Calculated properties

According to r2SCAN, Mn2Ni9As [P4/mmm, No. 123] has an interband part of Im ε(ω) at a photon energy of 0.5 eV of 49, an interband part of Im ε(ω) at a photon energy of 0.75 eV of 40, an interband part of Im ε(ω) at a photon energy of 1 eV of 40, an interband part of Im ε(ω) at a photon energy of 1.25 eV of 37, an interband part of Im ε(ω) at a photon energy of 1.5 eV of 34 and an interband part of Im ε(ω) at a photon energy of 2 eV of 27.
At the r2SCAN level, ScNbB4 [Immm, No. 71] shows an interband part of Im ε(ω) at a photon energy of 0.5 eV of 38, an interband part of Im ε(ω) at a photon energy of 0.75 eV of 43, an interband part of Im ε(ω) at a photon energy of 1 eV of 45, an interband part of Im ε(ω) at a photon energy of 1.25 eV of 31, an interband part of Im ε(ω) at a photon energy of 1.5 eV of 25 and an interband part of Im ε(ω) at a photon energy of 2 eV of 19.
According to r2SCAN, Sr2Au3Ga6 [P-62m, No. 189] has an interband part of Im ε(ω) at a photon energy of 0.5 eV of 63, an interband part of Im ε(ω) at a photon energy of 0.75 eV of 59, an interband part of Im ε(ω) at a photon energy of 1 eV of 60, an interband part of Im ε(ω) at a photon energy of 1.25 eV of 38, an interband part of Im ε(ω) at a photon energy of 1.5 eV of 22 and an interband part of Im ε(ω) at a photon energy of 2 eV of 17.
According to r2SCAN, Y2ScCu6 [P6/mmm] has an interband part of Im ε(ω) at a photon energy of 3 eV of 9.6 and an interband part of Im ε(ω) at a photon energy of 5 eV of 4.5.
At the r2SCAN level, EuNi2B2C [I4/mmm] shows an interband part of Im ε(ω) at a photon energy of 3 eV of 12 and an interband part of Im ε(ω) at a photon energy of 5 eV of 5.0.
According to r2SCAN, CaYRh4Ge4 [P4/mmm] has an interband part of Im ε(ω) at a photon energy of 0.5 eV of 40, an interband part of Im ε(ω) at a photon energy of 0.75 eV of 30, an interband part of Im ε(ω) at a photon energy of 1 eV of 24, an interband part of Im ε(ω) at a photon energy of 1.25 eV of 24, an interband part of Im ε(ω) at a photon energy of 1.5 eV of 19 and an interband part of Im ε(ω) at a photon energy of 2 eV of 16.
At the r2SCAN level, Sr3IrC4 [C2/m, No. 12] shows an interband part of Im ε(ω) at a photon energy of 3 eV of 7.5 and an interband part of Im ε(ω) at a photon energy of 5 eV of 3.3.
At the r2SCAN level, Y2TiRh4Ge3 [P-4m2, No. 115] shows an interband part of Im ε(ω) at a photon energy of 3 eV of 16 and an interband part of Im ε(ω) at a photon energy of 5 eV of 7.8.
At the r2SCAN level, YMgZn10 [Pmmm, No. 47] shows an interband part of Im ε(ω) at a photon energy of 0.5 eV of 59, an interband part of Im ε(ω) at a photon energy of 0.75 eV of 58, an interband part of Im ε(ω) at a photon energy of 1 eV of 44, an interband part of Im ε(ω) at a photon energy of 1.25 eV of 33, an interband part of Im ε(ω) at a photon energy of 1.5 eV of 29 and an interband part of Im ε(ω) at a photon energy of 2 eV of 28.
At the r2SCAN level, HfTi2IrAu2Al3 [Amm2] shows an interband part of Im ε(ω) at a photon energy of 3 eV of 13 and an interband part of Im ε(ω) at a photon energy of 5 eV of 8.9.
At the r2SCAN+rVV10 level, ZnIn6Sb2 [P-62m, No. 189] shows an interband part of Im ε(ω) at a photon energy of 3 eV of 12 and an interband part of Im ε(ω) at a photon energy of 5 eV of 2.5.
At the r2SCAN level, La4Pt2O [I4/mmm, No. 139] shows an interband part of Im ε(ω) at a photon energy of 0.5 eV of 63, an interband part of Im ε(ω) at a photon energy of 0.75 eV of 33, an interband part of Im ε(ω) at a photon energy of 1 eV of 21, an interband part of Im ε(ω) at a photon energy of 1.25 eV of 17, an interband part of Im ε(ω) at a photon energy of 1.5 eV of 13 and an interband part of Im ε(ω) at a photon energy of 2 eV of 14.
At the r2SCAN level, Pd5SiSb [P4/mmm, No. 123] shows an interband part of Im ε(ω) at a photon energy of 0.5 eV of 67, an interband part of Im ε(ω) at a photon energy of 0.75 eV of 60, an interband part of Im ε(ω) at a photon energy of 1 eV of 44, an interband part of Im ε(ω) at a photon energy of 1.25 eV of 30, an interband part of Im ε(ω) at a photon energy of 1.5 eV of 25 and an interband part of Im ε(ω) at a photon energy of 2 eV of 17.
At the r2SCAN level, ScHf5 [Cm, No. 8] shows an interband part of Im ε(ω) at a photon energy of 0.5 eV of 31, an interband part of Im ε(ω) at a photon energy of 0.75 eV of 42, an interband part of Im ε(ω) at a photon energy of 1 eV of 40, an interband part of Im ε(ω) at a photon energy of 1.25 eV of 29, an interband part of Im ε(ω) at a photon energy of 1.5 eV of 22 and an interband part of Im ε(ω) at a photon energy of 2 eV of 22.
According to r2SCAN, Sc6InGa5 [Immm, No. 71] has an interband part of Im ε(ω) at a photon energy of 3 eV of 15 and an interband part of Im ε(ω) at a photon energy of 5 eV of 8.9.
At the r2SCAN level, Sr3Y3ScS8 [R-3m] shows an interband part of Im ε(ω) at a photon energy of 3 eV of 0.34 and an interband part of Im ε(ω) at a photon energy of 5 eV of 4.6.
According to r2SCAN, Pt3B2 [R-3c] has an interband part of Im ε(ω) at a photon energy of 3 eV of 16 and an interband part of Im ε(ω) at a photon energy of 5 eV of 13.
At the r2SCAN level, LaNi4Sn2 [I4/mcm, No. 140] shows an interband part of Im ε(ω) at a photon energy of 0.5 eV of 57, an interband part of Im ε(ω) at a photon energy of 0.75 eV of 36, an interband part of Im ε(ω) at a photon energy of 1 eV of 26, an interband part of Im ε(ω) at a photon energy of 1.25 eV of 25, an interband part of Im ε(ω) at a photon energy of 1.5 eV of 22 and an interband part of Im ε(ω) at a photon energy of 2 eV of 14.
At the r2SCAN level, PdIn4 [I4/mmm, No. 139] shows an interband part of Im ε(ω) at a photon energy of 3 eV of 6.3 and an interband part of Im ε(ω) at a photon energy of 5 eV of 3.9.
At the r2SCAN level, LaYAuZn [P4mm] shows an interband part of Im ε(ω) at a photon energy of 3 eV of 7.2 and an interband part of Im ε(ω) at a photon energy of 5 eV of 5.6.
At the r2SCAN level, La3Ir3Zn2 [Cmcm] shows an interband part of Im ε(ω) at a photon energy of 0.5 eV of 71, an interband part of Im ε(ω) at a photon energy of 0.75 eV of 53, an interband part of Im ε(ω) at a photon energy of 1 eV of 44, an interband part of Im ε(ω) at a photon energy of 1.25 eV of 28, an interband part of Im ε(ω) at a photon energy of 1.5 eV of 25 and an interband part of Im ε(ω) at a photon energy of 2 eV of 24.
At the r2SCAN level, BaPtP2 [P2/m] shows an interband part of Im ε(ω) at a photon energy of 3 eV of 9.0 and an interband part of Im ε(ω) at a photon energy of 5 eV of 7.9.
According to r2SCAN, Y5Ni2Au2 [Cmce, No. 64] has an interband part of Im ε(ω) at a photon energy of 0.5 eV of 89, an interband part of Im ε(ω) at a photon energy of 0.75 eV of 54, an interband part of Im ε(ω) at a photon energy of 1 eV of 36, an interband part of Im ε(ω) at a photon energy of 1.25 eV of 26, an interband part of Im ε(ω) at a photon energy of 1.5 eV of 21 and an interband part of Im ε(ω) at a photon energy of 2 eV of 16.
At the r2SCAN level, Zr5C4O [Immm, No. 71] shows an interband part of Im ε(ω) at a photon energy of 0.5 eV of 34, an interband part of Im ε(ω) at a photon energy of 0.75 eV of 22, an interband part of Im ε(ω) at a photon energy of 1 eV of 17, an interband part of Im ε(ω) at a photon energy of 1.25 eV of 12, an interband part of Im ε(ω) at a photon energy of 1.5 eV of 8.4 and an interband part of Im ε(ω) at a photon energy of 2 eV of 5.3.